DFT results

According to DFT-HSE06, neutral Pb on the S site (site 1 of 3) in Pb₄CdS₅ (Immm, no. 71) (30-atom supercell, referenced to the pure elements) (remark: doubtful: it includes the strain energy of another functional's geometry) has a ΔEf of 3.73 eV.
At the MS2 level, neutral Nb on the Pb site in Pb₂HfNbO₆ (I4mm, no. 107) (30-atom host supercell) shows a density of states N(E) averaged over approximately EF ± 0.4 eV of 0.286 states/eV per atom.
At the DFT-HSE06 level, the (110) surface of CuZnBi (F4̄3m, no. 216) (10.9 Å thick layer) shows a density of states N(E) averaged over approximately EF ± 0.2 eV of 0.288 states/eV per atom.
According to DFT-r2SCAN, neutral Hg on the S site in defect chalcopyrite HgAl₂S₄ (35-atom host supercell) has an average outward movement of the atoms coordinating the defect site of 0.146 Å and a largest atomic shift in the host crystal of 0.343 Å.
According to SevenNet-0 (machine-learned potential), the (110) surface of RbK₂H₂F (I4/mmm, no. 139) (11.2 Å thick layer) has a surface formation energy of 0.13 J/m^2.
According to RPA@r2SCAN, Nb₂WB₆ (R3̄m, no. 166) has a formation energy per atom of -0.51 eV/atom.
At the r2SCAN+D3(BJ) level, a substitutional Sb impurity at the Si site in ordered SiS₀.₅Se₁.₅ (Cm, no. 8) (25% Sb doping) shows a lattice constant a of 11.29 Å, a b of 6.010 Å, a length of lattice vector c of 5.953 Å, an average bond length at the dopant site (4 nearest neighbors) of 2.586 Å and a per-atom volume change ΔV/V0 of 4.659 %.
According to DFT-HSE06, the (001) surface of BaPtAl₂ (Cmcm, no. 63) (3.7 Å thick layer) has a density of states N(E) averaged over approximately EF ± 0.2 eV of 0.440 states/eV per atom.
According to DFT-PBEsol, the (101̄0) surface of La₃NiIn₃Ge₂ (P6̄2m, no. 189) (12.9 Å thick layer) has a density of states N(E) averaged over approximately EF ± 0.2 eV of 0.555 states/eV per atom.
According to DFT-r2SCAN, a substitutional Mg impurity at the Ba site in rhombohedral BaTiO₃ (R3m, no. 160) (1/9 substitution) has a calculated largest eigenvalue gap in the neighborhood of the Fermi level of 2.885 eV and a calculated electronic gap between occupied and empty levels of 2.885 eV. In the lab, undoped BaTiO3 (perovskite, P4mm) shows a band gap of 3.3 eV (approximate).
According to DFT-PBEsol, a neutral Ni vacancy (site 2 of 2) in NbNi2 (P63/mmc) (36-atom cell, Ni-rich) has a ΔEf of 2.17 eV.
At the DFT (LDA) level, the (110) surface of ordered GeS₀.₅Te₀.₅ (P2₁/m, no. 11) (9.9 Å thick layer) shows a calculated minimum direct band gap of 0.716 eV.
At the DFT-r2SCAN level, a sheet of SnGeSe4 shows a density of states N(E) averaged over approximately EF ± 0.4 eV of 0.113 states/eV per atom.
At the DFT-HSE06 level, the (010) surface of CuMoO₄-III (14.5 Å thick layer) (remark: not the ground state) shows a calculated energy band gap of 2.86 eV.
According to SevenNet-0 (machine-learned potential), TiNb₂C (P6₃/mmc, no. 194) has a bulk modulus K of 175 GPa.
At the PET-OMat-S (machine-learned potential) level, the (110) surface of IrRhNi₂Al₄ (P4/mmm, no. 123) (4.1 Å thick layer) shows a surface formation energy of 1.71 J/m^2.